Crystal; Symmetry; Case; observed; Method; Remark; Result
Ca3AsF3; P21/m; -; -; r²SCAN+D3(BJ)-ATM; doubtful; "direction-averaged optical dielectric constant 3.926; n∞ (orientational average) 1.981"
CuAgZnTiS4; I-4; -; -; PBEsol; doubtful; "direction-averaged optical dielectric constant 10.23; n∞ (orientational average) 3.199"
RbTaF6 (rubidium hexafluorotantalate); Fm-3m; +3% uniaxial strain along [111]; -; r2SCAN; -; "direction-averaged optical dielectric constant 1.656; n∞ (orientational average) 1.287; optical birefringence (extraordinary minus ordinary) 0.002"
scheelite strontium tungstate; I41/a; -; refractive index = 1.8618 (at 589 nm, in the basal plane); r²SCAN+D3(BJ); -; "direction-averaged optical dielectric constant 3.375; n∞ (orientational average) 1.837; optical birefringence (extraordinary minus ordinary) 0.009"
ZrRb2F4Cl2; C2/m; on the lattice of Rb2TiF4Cl2; -; PBEsol; -; "direction-averaged optical dielectric constant 2.540; n∞ (orientational average) 1.594"
Ca2V2O7 (calcium pyrovanadate); P-1; +3% uniaxial strain along [010]; -; r²SCAN+D3(BJ); -; "direction-averaged optical dielectric constant 3.732; n∞ (orientational average) 1.932"
WMo2N6; C222; -; -; r2SCAN; doubtful; "direction-averaged optical dielectric constant 11.75; n∞ (orientational average) 3.428"
SrBaSeSO8; P3m1; -; -; PBEsol; -; "direction-averaged optical dielectric constant 2.602; n∞ (orientational average) 1.613; optical birefringence (extraordinary minus ordinary) -0.030"
TaK2RbSe4; I-42m; -; -; r²SCAN+D3(BJ)-ATM; -; "direction-averaged optical dielectric constant 3.543; n∞ (orientational average) 1.882; optical birefringence (extraordinary minus ordinary) -0.029"
HfLuSbO6; P312; -; -; AM05; -; "direction-averaged optical dielectric constant 4.181; n∞ (orientational average) 2.045; optical birefringence (extraordinary minus ordinary) -0.176"
BeZnCd4Te6; Cm; -; -; PBEsol; doubtful; "direction-averaged optical dielectric constant 8.507; n∞ (orientational average) 2.917"
Zn3HgCd2S6; P3m1; -1% biaxial strain in the (10-10) plane; -; PBEsol; doubtful; "direction-averaged optical dielectric constant 6.864; n∞ (orientational average) 2.620"
ordered Cd0.4Mg0.6S0.4Te0.6; R3m; -; -; PBEsol; doubtful; "direction-averaged optical dielectric constant 6.157; n∞ (orientational average) 2.481"
InGa3Al3N7; R3m; -; -; PBEsol; doubtful; "direction-averaged optical dielectric constant 5.804; average lattice thermal conductivity at 300 K 66.54 W/(m K); 300 K lattice thermal conductivity (LTC) transverse to the c axis 86.25 W/(m K); c-axis κ_lat at 300 K 27.13 W/(m K); average lattice thermal conductivity of the isotopically pure crystal at 300 K 70.63 W/(m K); n∞ (orientational average) 2.409"
ordered Sn0.5Si0.5Ge2N4; Pm; -; -; PBEsol; -; "direction-averaged optical dielectric constant 5.372; n∞ (orientational average) 2.318"
ScLaLi2Te4; P2/m; -; -; r2SCAN; doubtful; "direction-averaged optical dielectric constant 8.019; n∞ (orientational average) 2.832"
Al2SrSe4; P4/nbm; -; -; r2SCAN; -; "direction-averaged optical dielectric constant 4.893; n∞ (orientational average) 2.212; optical birefringence (extraordinary minus ordinary) 0.141"
Ba2KAsO5; Immm; -; -; PBEsol; -; "direction-averaged optical dielectric constant 4.125; n∞ (orientational average) 2.031"
SrBa2SO6; Fm-3m; at 4.5 GPa; -; LDA; -; "direction-averaged optical dielectric constant 4.184; n∞ (orientational average) 2.045; optical birefringence (extraordinary minus ordinary) 0.000"
InNa5O4; C2/m; -; -; r2SCAN; -; "direction-averaged optical dielectric constant 3.190; n∞ (orientational average) 1.786"
ordered Rb0.5K0.5AuS; Amm2; -; -; PBEsol; -; "direction-averaged optical dielectric constant 4.710; n∞ (orientational average) 2.170"
Cd6S4TeSe; Cm; -; -; r2SCAN; -; "direction-averaged optical dielectric constant 5.947; n∞ (orientational average) 2.439"
In2ScNaCl6; R3; -; -; EV93; -; "direction-averaged optical dielectric constant 3.502; n∞ (orientational average) 1.871; optical birefringence (extraordinary minus ordinary) -0.014"
Ba2SrCdS4; Cmmm; -; -; PBEsol; doubtful; "direction-averaged optical dielectric constant 5.884; n∞ (orientational average) 2.426"
HgHCl; P1; -; -; SG4; -; "direction-averaged optical dielectric constant 4.007; n∞ (orientational average) 2.002"
CaSb2O6 (calcium metaantimonate); C2/m; -; -; r2SCAN; -; "direction-averaged optical dielectric constant 3.472; n∞ (orientational average) 1.863"
InCd2AgS4; I-42m; -4.5% biaxial strain in the (001) plane; -; r2SCAN; doubtful; "direction-averaged optical dielectric constant 6.116; n∞ (orientational average) 2.473"
ordered CsCaSb0.25P0.25As0.5; I4mm; -; -; r2SCAN; -; "direction-averaged optical dielectric constant 5.415; n∞ (orientational average) 2.327; optical birefringence (extraordinary minus ordinary) -0.084"
ordered Cs0.5Rb0.5Se; Pmc21; on the lattice of CsRbTe2; -; PBEsol; -; "direction-averaged optical dielectric constant 4.145; n∞ (orientational average) 2.036"
CuAlS2 (copper aluminum disulfide); R-3m; -; CuAlS2 (chalcopyrite, I-42d): refractive index = 2.4; PBEsol; -; "direction-averaged optical dielectric constant 7.147; n∞ (orientational average) 2.674"
moganite (silica); -; -; "SiO2 (amorphous): electronic permittivity = 2.1; SiO2 (cristobalite): refractive index = 1.487 (at 589 nm)"; r²SCAN+D3(BJ)-ATM; -; "direction-averaged optical dielectric constant 2.375; n∞ (orientational average) 1.541"
GeInSbSe; P3m1; -; -; EV93; doubtful; "direction-averaged optical dielectric constant 10.84; n∞ (orientational average) 3.292"